First-principles data

Zn2HfZrN4 (space group P2/m) by hybrid DFT (HSE06) (remark: doubtful) => directionally averaged hole effective mass (harmonic mean) 0.569 mₑ